Compound; System; Method; Remark; Result
H/InN(0001), with the reaction site excluded from the H coverage; "reaction N2H4(g) + CH3* → N2H3* + CH4(g) (exchange with a surface group; the molecule's H atom bonds to the surface group's C atom, and the rest of the molecule stays on the surface) at a surface In atom, 3/4 ML H, with an H-terminated In neighbour, 1.30 nm² supercell"; HSE06-D3(BJ)//r2SCAN+rVV10; "not checked against measurements; its electronic state is in doubt"; "reaction energy ΔE, separated reactants → separated products -0.40 eV; desorption energy of the gaseous product 0.14 eV"
indium zinc oxide (amorphous, 1 In per 3 Zn); "In atom (neighbours O at 2.08, 2.13, 2.18 and 2.29 Å; H at 1.81 Å; nearest metal In at 3.09 Å; 1.81 Å from the defect) at an O vacancy holding one H (charge +1; as H on metal; the missing O was bonded to 3 In and 1 Zn; nearest metals In at 2.0 Å, In at 2.3 Å, Zn at 2.6 Å, In at 2.7 Å and In at 3.6 Å)"; r2SCAN ΔSCF; "not checked against measurements; a learned potential made the glass; without the cell's charged background, about 0.2 eV higher per unit of positive charge"; In 3d core-level binding energy shift relative to the In average in the defect-free film 0.18 eV
AlH3(N(CH3)3) adsorbed on Al/Cu-terminated η2-CuAl(001) (axes b < c < a); -; rev-vdW-DF2; -; "ZPE change on adsorption 0.08 eV; net charge of the adsorbed species by Bader analysis -0.53 e; Δφ on adsorption at 1.23 nm² per adsorbate -1.33 eV; highest-frequency harmonic mode of the adsorbate 3047 1/cm"
hydroxyl-covered β-Ga2O3(010) slab with 5.8 terminal and 5.8 bridging OH per nm² of surface; "Cl atom (in Cl3Zr; bonded to Zr; accepting an H bond from O) of the adsorbed product of the step O-H* + ZrCl4 → O-ZrCl3* + HCl, coverage = 0.73/nm2"; r2SCAN ΔSCF on r2SCAN+rVV10 geometries; "not checked against measurements; the product may have lower forms"; "ΔBE(Cl 2p3/2) vs. Cl bonded to Zr in ZrCl4(g) -2.12 eV; Cl 2p3/2 binding-energy shift excluding final-state relaxation, relative to Cl bound to Zr in gaseous ZrCl4 -1.00 eV; final-state contribution to the Cl 2p3/2 core-level shift relative to Cl bonded to Zr in gas-phase ZrCl4 -1.12 eV"